Computed values

With RPBE//r2SCAN+rVV10, we obtain for the ligand transfer F* + GeCl4 → Cl* + GeFCl3, which hands Cl to a top Mg atom (originally bonded to 5 F) on (110) MgF<sub>2</sub> surface (1.58 nm² cell) (remark: not checked against measurements) an adsorption energy before reaction (negative if bound) of 0.21 eV.
With HSE06-D3(BJ)//r2SCAN+rVV10, we obtain for the reaction La* + 3 F* + 2 CF3COOH(g) → La vacancy + LaF(CF3COO)2(g) + 2 HF(g) at a top La atom (originally bonded to 9 F) on (0001) LaF<sub>3</sub> surface (1.33 nm² cell) (remark: r2SCAN+rVV10 missed its lab check on which materials etch) an overall reaction energy per removed atom of 5.43 eV.
Calculations on an O atom (bonded to 2 In and 1 Zn; 3.48 Å from the defect) at interstitial H (charge +1; as a hydroxyl; nearest metals Zn at 2.4 Å, In at 2.7 Å, In at 2.7 Å, In at 2.8 Å and Zn at 2.9 Å) in amorphous In-Ga-Zn oxide (In:Ga:Zn = 2:1:2) with HSE06 on r2SCAN geometries (remark: such values missed their lab check; a learned potential made the glass) yield a ¹⁷O quadrupolar coupling constant C_Q of 4.79 MHz.
With r2SCAN+rVV10, we obtain for the Pd_6 cluster on a 1T-PtSe<sub>2</sub> monolayer (unreacted with the surface) (remark: this method missed its lab check; rests on an intact structure that is metastable against reacting with the surface) an energy change on going from the flat-lying to the heaped or upright form of 0.21 eV.
Calculations on CHCHCH* on Si-terminated NiSi<sub>2</sub>(111) precovered with 15.6 Si*/nm² (1.15 nm² cell) with rev-vdW-DF2 (remark: the surface itself rearranges; the layer rearranges into a lower form than its reference) yield a net Bader charge of the adsorbate of -1.82 e, a work function shift upon adsorption of -0.57 eV and an upper end of the adsorbate's harmonic vibrational spectrum of 3071 cm⁻¹.
Calculations on the point defect As<sub>Ga</sub> in β-gallium oxide (octahedral Ga site, charge +2) with PBEsol (partly with r2SCAN force constants) + T-matrix (remark: not checked against measurements; the defect's scattering is probably a little low; a charged defect's resonance can depend on the cell's size) yield a lowest phonon scattering resonance frequency (sharp or broad) from phase-shift analysis of 4.4 THz.
Calculations on the point defect Be<sub>i</sub> in wurtzite gallium nitride (space group P6<sub>3</sub>mc) (charge +2, C3v symmetry, local vibrational mode: the 3rd highest of 3, 2-fold degenerate, in a phonon gap) with DFT (r2SCAN) (remark: its lab check passed, but had no case like this) yield an ω<sub>harm</sub> of 450 cm⁻¹.
Calculations on the B primary knock-on atom (PKA) in boron nitride (BN) (space group F-43m) (bonded to 4 N, 184-atom cell at 0 K, kicked along [-1 1 0.2], 43° from pointing at a bonded neighbour, on a line that passes 0.3 Å from the B atom 2.5 Å ahead) with r2SCAN molecular dynamics yield a peak displacement of the struck atom (74 eV recoil) of 3.81 Å, a peak displacement of the struck atom (88.7 eV recoil) of 3.89 Å, a peak displacement of the struck atom (106 eV recoil) of 3.99 Å, a peak displacement of the struck atom (117 eV recoil) of 5.39 Å and a peak displacement of the struck atom (128 eV recoil) of 5.11 Å.
Calculations on a Zr atom (in H2O2Zr; bonded to 2 O, and to 2 O of the surface) of the adsorbed product of the step O-H* + O-Zr(OH)3* → (O)2Zr(OH)2* + H2O (earlier: ZrCl4 binds at O-H and loses Cl as HCl, then H2O replaces the grafted group's Cl with OH, releasing HCl (three times)) on hydroxylated monoclinic HfO<sub>2</sub> (-111) facet with 2.3 terminal OH and 2.3 μ-OH groups per nm² (coverage 0.76 per nm²) with HSE06 ΔSCF on r2SCAN+rVV10 geometries (remark: its lab check passed, but had no case like this; its calibration, in a metal, may not carry over; the product may have lower forms; less sure for a transition metal in a compound) yield a binding energy E<sub>b</sub> of the zirconium 3d5/2 level with respect to the vacuum level of the surface without adsorbates (calibrated to one measured line) of 187.00 eV.
With HSE06 ΔSCF on r2SCAN+rVV10 geometries, we obtain for a Hf atom (in C4H12HfN2; bonded to 2 N, and to 3 O of the surface) of the adsorbed product of the step Hf(NMe2)3* → Hf(NMe2)2* + NMe2* (earlier: Hf(NMe2)4 dissociates at its bond to NMe2) on pristine surface of amorphous InGaZnO<sub>4</sub> (coverage 0.86 per nm²) (remark: not checked against measurements; one small patch, and a learned potential made the glass; the product may have lower forms; less sure for a transition metal in a compound) a Hf 4f7/2 core-level binding energy shift relative to hafnium bonded to 4 nitrogen atoms in gas-phase tetrakis(dimethylamido)hafnium of 1.04 eV.
With hybrid DFT (HSE06), we obtain for a near-interface H_i at the GaN(0001)/Al<sub>2</sub>SiO<sub>5</sub> interface (3.3 Å into the amorphous Al2SiO5 from interface 2, the N face, (000-1), of GaN against Al2SiO5, bonded to 1 O at charge +1, bonded to 2 Al at charge -1) (remark: one site in one model) a net spin magnetic moment in charge state +1 of 0.00 Bohr magnetons, a H–O bond length, the shortest bond of the H atom, in charge state +1 of 0.979 Å and a net atomic charge on the H atom from IAO population analysis, charge state +1 of 0.41 e.
Calculations on a nearest-neighbor Zr<sub>La</sub>–V<sub>La</sub> pair in hexagonal lanthanum oxide (charge -2, atom: O with 3 La at 2.29 to 2.33 Å, 2.5 Å from the defect) with PBEsol ΔSCF on r2SCAN geometries (remark: such values missed their lab check) yield a ΔE<sub>B</sub>(O 1s) relative to the same site in the perfect lattice of -0.60 eV and an O 1s binding energy minus its site-averaged value in the defect-free lattice of -0.47 eV.
Calculations on a Ga atom (bonded to 6 O; 3.80 Å from the defect) at interstitial H (charge -1; as a hydroxyl; nearest metals Ga at 2.3 Å, Ga at 2.5 Å, Ga at 2.5 Å, Ga at 2.6 Å and In at 3.0 Å) in amorphous InGaO_x (In/Ga = 1/2) with LAK on r2SCAN geometries (remark: such values missed their lab check; a learned potential made the glass; metals trap two of the electrons, and in HSE06 such forms are almost never as stable as charge +1; includes a lasting rearrangement of the glass) yield a quadrupole interaction constant C_Q of the ⁷¹Ga nucleus of -11.0 MHz.
Calculations on an O atom (neighbours In at 2.07 Å (which has 5 O), In at 2.10 Å (5 O), In at 2.18 Å (5 O), In at 2.46 Å (6 O)) in non-crystalline In–Ga–Zn oxide with [In]:[Ga]:[Zn] = 5:1:3 (defect-free, quenched sample 5, 1 eV broadening, energy scale calibrated to ZnO's measured peak) with LAK with a full core hole on r2SCAN geometries (remark: not checked against measurements; a learned potential made the glass) yield an O K-edge XANES peak height (absolute cross section, peak 1 of 2) of 0.92 Mb and an O K-edge XAS intensity at the top of peak 2 of 2 (as a cross section) of 1.08 Mb.
With rev-vdW-DF2, we obtain for the reaction Ni(EtCp)2* → Ni(cyclo[C(CHCH3)CHCHCHCH])(EtCp)* + H* on Ni/Si-terminated NiSi(111) precovered with 1.3 (EtCp) per nm² (1.54 nm² cell) a d(C–H) at the transition state for the bond being cleaved of 1.62 Å, an imaginary frequency of the transition state (magnitude, rigid slab) of 665 cm⁻¹, a q<sub>Bader</sub>(ads) at the TS of -0.83 e and a zero-point energy correction to the forward activation energy of -0.18 eV.
With HSE06-D3(BJ)//r2SCAN+rVV10, we obtain for the reaction BH3(g) + H* → BH2* + H2(g) (exchange with a surface group; the two bonds swap partners) at a surface Sn atom next to Ge on H-terminated Ge(001)-(2×1) (2.56 nm² cell) (remark: not checked against measurements; no saddle was found) a ΔE‡ (from the adsorbed state) of 1.06 eV.
With HSE06 on r2SCAN geometries, we obtain for an O atom (bonded to 4 In; 3.26 Å from the defect) at an O vacancy with one H 2.9 Å away (charge -1; as H on metal; the missing O was bonded to 2 In, 1 Ga and 1 Zn; the metals nearest to the vacant site are Ga at 1.4 Å, In at 2.0 Å, In at 2.2 Å, Zn at 2.4 Å and Ga at 3.2 Å) in non-crystalline In–Ga–Zn oxide with [In]:[Ga]:[Zn] = 3:1:1 (remark: such values missed their lab check; a learned potential made the glass; the structure isn't a minimum in HSE06; it may ionize in a larger cell; metals trap two of the electrons, and in HSE06 such forms are almost never as stable as charge +1) a ¹⁷O quadrupolar coupling constant C_Q of 4.10 MHz.
Calculations on a single Mo adatom at a B step (with a triangular microfacet) of fcc Co(111) with r2SCAN+rVV10 (remark: this method missed its lab check on metal adatoms; the adatom is metastable, as it's lower once it enters or rearranges the surface; functionals disagree on its spin) yield an adatom binding energy at the foot of the step, relative to the free atom (negative if bound) of -4.158 eV.
With binary-encounter-Bethe (BEB) theory on G0W0 levels//ωB97X-D3(BJ), we obtain for gaseous HfF2(NMe2) (name: (dimethylamido)difluorohafnium) (remark: not checked against measurements) a peak total electron-impact ionisation cross-section of 15.1 Å² and an E(σ<sub>max</sub>) for electron-impact ionization of 82 eV.
With rev-vdW-DF2, we obtain for the elementary step cyclo[C(CH<sub>3</sub>)(O)CHCHCHCH]* + O* -> cyclo[C(CH<sub>3</sub>)(O)CHCCHCH]* + OH* on the Rh(100) surface (remark: not checked against measurements) a reaction energy E<sub>rxn</sub>, non-interacting separate adsorbates of 0.42 eV.
With r2SCAN+rVV10, we obtain for the reaction O-H* + TiCp(NMe2)3 → O-Ti(C5H5)(NMe2)2* + HNMe2 (first ligand exchange) on α-cristobalite SiO2(101) with 4.9 single silanols per nm² (1.63 nm² cell) (remark: the saddle covers only a later part of the step) a saddle-point distance R(H···N) of the bond formed in the reaction of 1.04 Å, a saddle-point distance R(Ti···O) of the bond formed in the reaction of 2.78 Å, a saddle-point distance R(O···H) of the bond broken in the reaction of 1.71 Å and a saddle-point distance R(Ti···N) of the bond broken in the reaction of 2.23 Å.
With PBEsol on r2SCAN geometries, we obtain for vacancy-mediated Mn diffusion in Nb<sub>4</sub>N<sub>3</sub> (space group I4/mmm) (on Nb's site, paired with a vacancy of Nb, rich limits set by the pure elements or spontaneous vacancies, ignoring other compounds) (remark: the same calculation in r2SCAN missed its lab check; diffusion in real samples may be far faster) a Q with thermal equilibrium vacancies (Nb-rich limit) of 5.40 eV and a Q with thermal equilibrium vacancies (N-rich limit) of 3.36 eV.
Calculations on a nearest-neighbor B<sub>Ga</sub>–V<sub>Ga</sub> pair in zinc-blende gallium arsenide (charge 0, spin 3/2, about Cs symmetry, nucleus: Ga with 4 As at 2.44 to 2.49 Å, 2.49 Å from the atom with the most spin, mean of 2 alike) with r2SCAN on HSE06 geometries (remark: the ground state is unsure; the isotropic part lacks core polarization; in a test radical the isotropic part was over 25% off the all-electron value) yield an isotropic hf interaction constant a of ⁶⁹Ga of -14.2 MHz and a Ga-69 dipolar hyperfine constant A<sub>dip</sub> (A∥ = A<sub>iso</sub> + 2A_dip) of 1.52 MHz.
Calculations on the gas-phase dissociative ionization e⁻ + Sc(SMe)3 → Sc(SMe)2 + SMe⁺ (rearranged) + 2 e⁻ with CCSD(T)//ωB97X-D3(BJ) (remark: not checked against measurements) yield a reaction threshold energy from thermochemistry at 0 K of 11.83 eV.
With transition-state theory on RPBE, we obtain for a single W adatom on Pd(1 ML, pseudomorphic)/Cu(100) (remark: not checked against measurements; the search for paths was incomplete; a lower route may have been missed; the adatom is metastable, as it's lower once it enters or rearranges the surface; the adatom is partly embedded, or the surface buckles under it; probably depends on the cell's size; the added element's arrangement is assumed; the prefactor is assumed, and may be tenfold off) a rate constant k<sub>hop</sub>(25 °C) per path, easiest direction of 89000 s⁻¹, a rate constant k<sub>hop</sub>(100 °C) per path, easiest direction of 4.2e+06 s⁻¹, a rate constant k<sub>hop</sub>(250 °C) per path, easiest direction of 3.7e+08 s⁻¹ and a rate constant k<sub>hop</sub>(400 °C) per path, easiest direction of 4.7e+09 s⁻¹.
Calculations on a nearest-neighbor F<sub>C</sub>–Sc<sub>Si</sub> pair in 4H-silicon carbide (4H polytype, charge -1, spin 1/2, on the hexagonal site of Si and the quasi-cubic site of C, about Cs symmetry, nucleus: Si with 4 C at 1.88 to 1.90 Å, 5.18 Å from the atom with the most spin, mean of 2 alike) with hybrid DFT (HSE06) (remark: the isotropic part lacks core polarization) yield an A<sub>iso</sub>(²⁹Si) of -28.7 MHz and a silicon-29 dipolar hyperfine coupling constant (A∥ − A<sub>iso</sub>)/2 of -2.04 MHz.
Calculations on HfS<sub>2</sub>, P-3m1 phase, with 1.04% of S replaced by As (3.1 × 10^20 cm^-3) (bulk layered crystal, periodic array of neutral dopants, at the undoped r2SCAN+rVV10 lattice, no spin-orbit coupling) with r2SCAN on r2SCAN+rVV10 geometries (remark: not checked against measurements; one dopant per cell can't show mixed charge states) yield a host-band free-carrier count per dopant of 0.00.
With DFT (r2SCAN), we obtain for the 10 non-hydroxyl O atoms (those within 4 Å of the defect) at interstitial H (charge +1; as a hydroxyl; nearest metals Zn at 2.3 Å, Zn at 2.4 Å, Ga at 2.5 Å, Zn at 2.6 Å and Ga at 2.7 Å) in non-crystalline In–Ga–Zn oxide with [In]:[Ga]:[Zn] = 1:3:6 (remark: not checked against measurements; a learned potential made the glass; without the cell's charged background, about 0.2 eV higher per unit of positive charge) an average initial-state O 1s BE shift vs. the same atoms in the defect-free cell of 0.14 eV.
Calculations on a nearest-neighbor P<sub>Ge</sub>–Sb<sub>Si</sub> pair in zinc-blende Si<sub>0.5</sub>Ge<sub>0.5</sub> (an ordered alloy, charge +1, spin 1/2, about C3v symmetry, nucleus: Si with 4 Ge at 2.39 to 2.40 Å, 9.64 Å from the atom with the most spin, mean of 3 alike) with DD-PBE0 on HSE06 geometries yield a site spin magnetisation (Voronoi-cell integration) of 0.006 electrons.
Calculations on a nearest-neighbor N<sub>O</sub>–Ti<sub>In</sub> pair in bixbyite indium oxide (in its lowest form at each charge) with DD-r2SCAN (remark: the supercell may bias an open shell's anisotropy; not checked against measurements) yield a min eig(P<sub>ij</sub>), elastic dipole tensor, q = +3, E<sub>F</sub> − E<sub>VBM</sub> = 0 (positive for expansion) of 0.8 eV, an intermediate principal value of the elastic dipole tensor (positive = expansive) for charge state +3, Fermi level at the VBM of 3.3 eV and a P<sub>1</sub> in the +3 charge state for E<sub>F</sub> = E<sub>v</sub> (elastic dipole principal values ordered P<sub>1</sub> ≥ P<sub>2</sub> ≥ P<sub>3</sub>, positive for dilatation of the crystal) of 7.3 eV.
Calculations on EtSH adsorbed on hydroxylated α-Al2O3(1-102), with 4.1 terminal OH and 4.1 bridging OH per nm² (coverage 0.82 per nm², intact) with rev-vdW-DF2//r2SCAN+rVV10 (remark: not checked against measurements; at best metastable, as a reacted form is lower in r2SCAN+rVV10) yield an E<sub>slab</sub>+ads − E<sub>slab</sub> − E<sub>ads</sub>,free of -1.02 eV.
With r2SCAN+rVV10 + harmonic transition-state theory on rescaled rev-vdW-DF2 geometries and vibrations, we obtain for nitrogen diffusion from below toward the Ru(10-11) surface (the most weakly bound atom of an adsorbed layer of 10.6 N atoms/nm² (7 per cell), with the others left on the surface, from its most stable site up to 2.15 Å deep to that on the surface) (remark: not checked against measurements; the highest saddle may be that of a move along the surface) a decadic logarithm of the 200 °C rate coefficient in s⁻¹ of -0.1, a decadic logarithm of the 300 °C rate coefficient in s⁻¹ of 2.2 and a decadic logarithm of the 400 °C rate coefficient in s⁻¹ of 3.9.